Calculated properties

According to MACE-MPA-0 (machine-learned potential), cubic Zn3IrSn8 in Pm-3m has a bulk modulus of 54 GPa.
At the DFT-PBEsol level, LaGaSe2 in R-3m shows a calculated band gap of 0.76 eV.
According to r2SCAN+D3(BJ), monoclinic AgAuS in P21/m has an electron effective mass of 0.13 electron masses.
According to SevenNet-0 (machine-learned potential), hexagonal Mg2CdBN3 in P63/mmc has a volume of 14.0 Å³ per atom.
According to DFT-r2SCAN, rhombohedral VInO3 in R-3 has a density of 6.214 g/cm³, a mean distance to the nearest neighbour of 2.023 Å, a lattice constant a of 5.271 Å, a lattice constant c of 14.24 Å and a mean distance from the In site to its 6 nearest neighbours of 2.194 Å.
According to LDA+SOC, rhombohedral zinc silicon arsenide in R3m (at a pressure of 6 GPa) has a density of states within about 0.2 eV of the Fermi level of 0.151 states/eV per atom and a mean Fermi velocity of 4.485 10⁵ m/s.
At the OFR2 level, Mo6B3C in Amm2 (-1.5% biaxial strain in the (001) plane, other dimensions held) shows a density of states within about 0.2 eV of the Fermi level of 0.491 states/eV per atom, an energy relative to the unstrained cell of 12.24 meV/atom and a mean in-plane stress, positive in tension of -11.73 GPa.
According to DFT-PBEsol, monoclinic CsGaTe2 in C2/c has a volume of 39.2 Å³ per atom.
At the PET-OMAD-S (machine-learned potential) level, tetragonal Zr4Ta4Ag3Au in I4mm shows a shear modulus (Hill average) of 47.64 GPa, a Young's modulus (Hill average) of 127.8 GPa, a highest zone-centre vibration of the computed cell of 196.4 cm⁻¹, an energy of mixing from ZrTaAg and ZrTaAu in the P4/nmm structure of -4.042 meV/atom, a Poisson's ratio (Hill average) of 0.341 and a longitudinal speed of sound in a polycrystal of 4.065 km/s.
At the DFT-PBEsol level, Pd7Cd in Fm-3m shows a density of states within about 0.2 eV of the Fermi level of 1.447 states/eV per atom, a shear modulus (Hill average) of 52.82 GPa, a Young's modulus (Hill average) of 144.8 GPa, an elastic constant C11 of 226.5 GPa, an elastic constant C12 of 166.2 GPa and an elastic constant C44 of 76.85 GPa.
According to PBEsol+DMFT, hexagonal HfNbN2 in P63/mmc (cell parameters taken from HfZrN2) has a largest lasting moment of a d shell in the paramagnet of 0.084 μB, a largest instantaneous moment of a d shell of 1.590 μB and a mass enhancement of the quasiparticles of 1.048.
At the DFT-r2SCAN level, tetragonal MoRh3Al2 in P4/mmm shows a lowest optical phonon at the zone centre (negative if imaginary) of 117.8 cm⁻¹.
According to DFT-PBEsol, tetragonal perovskite strontium hafnate (remark: without LO-TO splitting) has a highest zone-center phonon of 817 cm⁻¹.
According to DFT-r2SCAN, monoclinic BaPbPtO3 in C2/m has a formation energy of -1.52 eV per atom.
At the DFT-HSE06 level, tetragonal SrPtGe3 in I4mm shows a density of states within about 0.2 eV of the Fermi level of 0.292 states/eV per atom.
According to DFT (LDA), tetragonal FeNi2Cu in P4/mmm (remark: doubtful: it includes the strain energy of another functional's geometry) has a formation energy of 0.02 eV per atom.
According to DFT-PBEsol, SnHfSi2O8 in Cmm2 has a hole mass (harmonic mean over directions) of 1.752 m_e, a shear modulus (Hill average) of 132.8 GPa, a Young's modulus (Hill average) of 335.5 GPa, a Poisson's ratio (Hill average) of 0.264 and a longitudinal speed of sound in a polycrystal of 7.867 km/s.
According to MACE-MPA-0 (machine-learned potential), orthorhombic Cd2ZnSSe2 in Imm2 has a volume of 26.5 Å³ per atom.
According to PET-OMAD-S (machine-learned potential), monoclinic tin sesquioxide in P21/c (-2.25% biaxial strain in (001), no Poisson relaxation) has an energy relative to the unstrained cell of 11.06 meV/atom and a mean in-plane stress, positive in tension of -5.990 GPa.
At the MS1 level, rhombohedral KLaTl2I6 in R3 shows a hole mass (harmonic mean over directions) of 1.087 m_e.
At the DFT-HSE06 level, orthorhombic ZrTiAu in Imma (remark: doubtful: it includes the strain energy of another functional's geometry) shows a formation energy of -0.28 eV per atom.
According to DFT-HSE06, monoclinic Ba2SrCaS4 in P2/m (under uniaxial strain of +1.5% in the [100] direction) (remark: without LO-TO splitting) has a highest zone-center phonon of 249 cm⁻¹.
According to DFT (LDA), orthorhombic Ti2Nb2SeS in Imma has a density of states within about 0.4 eV of the Fermi level of 0.632 states/eV per atom.
According to DFT-r2SCAN, orthorhombic Sc4Zn3CuSn4 in Imm2 has a density of states within about 0.4 eV of the Fermi level of 0.401 states/eV per atom.
At the DFT (LDA) level, rhombohedral BaCu2Ni in R3m (cell parameters taken from BaIr2Ni) shows a density of states within about 0.2 eV of the Fermi level of 0.589 states/eV per atom and a mean Fermi velocity of 4.583 10⁵ m/s.
At the DFT-PBEsol level, SrYPb4 in I-4m2 shows a formation energy of -0.22 eV per atom.
At the mBEEF level, cubic VRe in Pm-3m shows a calculated band gap of 0.00 eV.
At the DFT-r2SCAN level, hexagonal Nb4AuZnC2 in P-6m2 shows a density of 9.257 g/cm³, a mean distance to the nearest neighbour of 2.353 Å, a lattice constant a of 3.150 Å, a lattice constant c of 13.73 Å and a mean distance from the Zn site to its 12 nearest neighbours of 3.004 Å.
At the DFT-HSE06 level, rhombohedral Al5P2AsSb2 in R3m shows a formation energy of -0.46 eV per atom.
At the PET-OMat-S (machine-learned potential) level, Ga2BAs3 in P3m1 shows a volume of 20.4 Å³ per atom.
According to PET-MAD-S 1.6 (machine-learned potential), monoclinic Nb2TiMo in C2/m has a bulk modulus of 133 GPa.
At the DFT (LDA) level, monoclinic Cd3Zn3Se2Te4 in Cm (remark: doubtful: the gap is so narrow that the bands may be inverted) shows an electron effective mass of 0.05 electron masses.